{"compound": "monoclinic zirconia", "system": "(Mg_{Zr}–Nb_{Zr}) defect complex, charge -2, spin 1/2, about C1 symmetry, nucleus: Nb with 7 O at 1.99 to 2.28 Å, part of the defect and with the most spin", "method": "DD-PBE0 on HSE06 geometries", "atomic spin population (Voronoi partitioning) [electrons]": 0.747}
{"compound": "hafnon (hafnium silicate)", "system": "(F_{O}–Y_{Hf}) defect complex, charge -1, spin 1/2, about Cs symmetry, nucleus: F with 1 Si at 1.95 Å, 1 Hf at 2.34 Å and 1 Y at 2.34 Å, part of the defect, 1.95 Å from the atom with the most spin", "method": "r2SCAN on HSE06 geometries", "remark": "this charge is never the stable one", "atomic spin population (Voronoi partitioning) [electrons]": -0.001}
{"compound": "monoclinic hafnium oxide", "system": "(N_{O}–Zr_{Hf}) defect complex, charge +2, spin 1/2, on the O site with 3 Hf at a mean 2.08 Å, about C1 symmetry, nucleus: Hf with 7 O at 2.06 to 2.28 Å, 3.09 Å from the atom with the most spin", "method": "DD-PBE0 on HSE06 geometries", "atomic spin population (Voronoi partitioning) [electrons]": 0.006}
{"compound": "HfZrO4", "space_group": "Pc", "system": "Sc on Hf's site next to Y on Zr's site, polar orthorhombic phase, Hf and Zr in alternate (001) planes, charge -1, spin 1/2, about C1 symmetry, nucleus: Hf with 7 O at 2.04 to 2.22 Å, 2.17 Å from the atom with the most spin", "method": "r2SCAN on HSE06 geometries", "remark": "this charge is never the stable one", "atomic spin population (Voronoi partitioning) [electrons]": -0.015}
{"compound": "zinc-blende SiGe", "space_group": "F-43m, No. 216", "system": "Mn_{i}, an ordered alloy, charge 0, spin 3/2, about C3v symmetry, nucleus: Mn with 4 Si at 2.43 to 2.53 Å and 6 Ge at 2.77 to 2.86 Å, part of the defect and with the most spin", "method": "HSE06", "remark": "the ground state is unsure", "atomic spin population (Voronoi partitioning) [electrons]": 3.605, "s contribution to the site's PAW-sphere spin magnetisation [electrons]": 0.022, "p contribution to the site's PAW-sphere spin magnetisation [electrons]": 0.019, "d-orbital spin population in the atom's PAW sphere [electrons]": 3.483}
{"compound": "2H-aluminum nitride", "system": "(Ga_{Al}–H_{i}) defect complex, charge 0, spin 1/2, about Cs symmetry, nucleus: Ga with 4 N at 1.94 to 1.95 Å, part of the defect, 2.46 Å from the atom with the most spin", "method": "HSE06", "remark": "this charge is never the stable one", "atomic spin population (Voronoi partitioning) [electrons]": 0.000, "s contribution to the site's PAW-sphere spin magnetisation [electrons]": 0.001, "d-orbital spin population in the atom's PAW sphere [electrons]": -0.001}
{"compound": "α-quartz SiO2", "space_group": "P3221", "system": "Ga on Si's site next to interstitial K, charge +1, spin 1/2, about C1 symmetry, nucleus: Si with 4 O at 1.59 to 1.69 Å, 1.69 Å from the atom with the most spin", "method": "DD-PBE0 on HSE06 geometries", "remark": "HSE06, which gave the structure, may spread the hole too far", "atomic spin population (Voronoi partitioning) [electrons]": -0.007}
{"compound": "4H-SiC", "space_group": "P63mc", "system": "interstitial Rh, 4H polytype, charge 0, spin 1/2, about C1 symmetry, nucleus: Si with 4 C at 1.78 to 1.89 Å, 5.3 Å from the atom with the most spin", "method": "HSE06", "atomic spin population (Voronoi partitioning) [electrons]": 0.011, "s contribution to the site's PAW-sphere spin magnetisation [electrons]": 0.002, "p contribution to the site's PAW-sphere spin magnetisation [electrons]": 0.007, "d-orbital spin population in the atom's PAW sphere [electrons]": 0.002}